Computed values

compound	space group	theory	result
orthorhombic Mg₃GeTa₆O₂₀	Cmm2	HSE06 hybrid DFT	atomic volume 11.2 Å3/atom
Al3RuO6	R32	HSE06 hybrid DFT	theoretical band gap Eg 2.33 eV